Calculated properties

* YScAuGa (P42/mmc): PET-OMAD-S (machine-learned potential) energy relative to the F-43m order 0.455 meV/atom
* NaBaHfBiO6 (P4/nmm): DFT (r2SCAN) energy relative to the F-43m order -2.371 meV/atom
* BaSrRuTiO6 (P42/mmc): DFT (r2SCAN) (remark: doubtful: it includes the strain energy of another functional's geometry) energy relative to the F-43m order 6.865 meV/atom
* PtPdSi (P4/nmm): PET-OMat-S (machine-learned potential) energy relative to the F-43m order 3.615 meV/atom
* BaPbTiSnO6 (P42/mmc): RPBE (remark: doubtful: it includes the strain energy of another functional's geometry) energy relative to the F-43m order 0.921 meV/atom
* ZrPtGe (P4/nmm): PET-MAD-S 1.6 (machine-learned potential) energy relative to the F-43m order 476.5 meV/atom
* ScAuGe (P4222): SCAN (remark: doubtful: it includes the strain energy of another functional's geometry) energy relative to the F-43m order 468.5 meV/atom
* LaPbAlTiO6 (P4/nmm): AM05 (remark: doubtful: it includes the strain energy of another functional's geometry) energy relative to the F-43m order 5.601 meV/atom
* LiCuS (P42/mmc): PET-OMat-S (machine-learned potential) energy relative to the F-43m order 17.34 meV/atom
* LiAuSb (P4222): DFT (LDA) (remark: doubtful: it includes the strain energy of another functional's geometry) energy relative to the F-43m order 103.7 meV/atom
* CsKSnCl6 (P4/nmm): DFT (PBEsol) energy relative to the F-43m order -2.956 meV/atom
* CsRbNaScF6 (P4/nmm): DFT (r2SCAN) (remark: doubtful: it includes the strain energy of another functional's geometry) energy relative to the F-43m order -3.333 meV/atom